Ag1 Ni1 Pd6 (P4/mmm), +1% [001] uniaxial strain by PBEsol -> mean transverse strain ε$_{trans}$ -0.399 %
Pt3TiTeSe7 (Cm) by rev-vdW-DF2 -> average volume per atom 22.1 Å3/atom
Al1 O3 Ti1 (R$\bar{3}$), (0001) in-plane biaxial strain of +1.5% by r2SCAN -> lattice constant a 4.971 Å, length of lattice vector c 13.62 Å, crystal density 4.199 g/cm^3, mean NN distance 1.900 Å, shortest Al nearest-neighbour distance 1.868 Å, distance from Al to its farthest first-shell neighbor 1.992 Å
BaSrCu2O8 (P1) by r2SCAN -> computed lowest direct bandgap 1.024 eV